Simulation summary

According to r2SCAN, a (113)-oriented surface of tetragonal Al8CoSc2 (P4/mmm) (top layer 2 Al, then ScAl) has an outward shift δz of outer Al atoms with respect to mid-slab of 0.06 angstrom.